Computed values

compound  case  theory  remark  result
amorphous Si3N4 with 4.3 NH2 and 4.3 NH per nm², carrying the product of N-H* + Ru(EtCp)2 → N-Ru(EtCp)* + EtCpH  reaction Ru(EtCp)* + H2 → RuH* + EtCpH, 1.16 nm² supercell  r2SCAN+rVV10  its edge-sharing tetrahedra may be unusually reactive; one patch of a glass that a learned potential made; the precursor's own reaction is doubtful; the slab has a lower form  d(Ru–H) of the new bond in the product 1.58 Å
noncrystalline Al<sub>2</sub>O<sub>3</sub> having OH at an areal density of 7.2 per nm², plus the surface species produced by O-H* + Ru(PhEt)(Et-chd) → O-Ru(PhEt)(Et-chd·H)*  reaction Ru(PhEt)(Et-chd·H)* + H2 → RuH(PhEt)* + Et-chd·H2, 1.11 nm² supercell  r2SCAN+rVV10  one patch of a glass that a learned potential made; the slab has a lower form  d(Ru–H) of the new bond in the product 1.60 Å
OH-terminated a-TiO<sub>2</sub> (4.1 groups/nm²) following O–H* + Ru(tmm)(CO)<sub>3</sub>(g) → O–Ru(CO)<sub>3</sub>(tmm·H)*  reaction Ru(CO)3(tmm·H)* + H2 → Ru(CO)2(tmm·H)(H2)* + CO, 1.46 nm² supercell  r2SCAN+rVV10  one patch of a glass that a learned potential made  d(Ru–H) of the new bond in the product 1.80 Å
α-cristobalite SiO<sub>2</sub>(101) with 4.9 single Si-OH groups per nm²  reaction O-Ru(C5H5)* + H2 → O-RuH* + CpH (co-reactant's ligand exchange; following O-H* + RuCp2 → O-Ru(C5H5)* + CpH; the grafted Ru is bonded to one O and one OH of the surface), 1.63 nm² surface cell  r2SCAN+rVV10  -  d(Ru-H) of the new bond, product 1.57 Å